DFT results

We ran MACE-MPA-0 (machine-learned potential) on cubic Ba₂SbPO₆ in Fm-3m and found that its bulk modulus is 129 GPa.
When orthorhombic HfCoNiSi₂ in F222 (F222 ordering) is calculated with PBEsol, the density of states within about 0.4 eV of the Fermi level is 0.625 states/eV per atom and the energy relative to the I-4m2 order is -7.922 meV/atom.
Measurements on unstrained AlCu (η, C2/m) find a density of 5.31 g/cm³. We ran PBEsol on η2-AlCu in C2/m (-0.8% [100] uniaxial strain) and found that its lattice constant a is 11.88 Å, its lattice constant b is 4.076 Å, its lattice constant c is 6.845 Å, its density is 5.504 g/cm³, its mean distance to the nearest neighbour is 2.447 Å and its shortest distance from Cu to its first shell of neighbours is 2.375 Å.
When monoclinic In₅GaAs₆ in Pm ((010) plane strained biaxially by -1.5%) is calculated with PBEsol, the calculated band gap is 0.0 eV.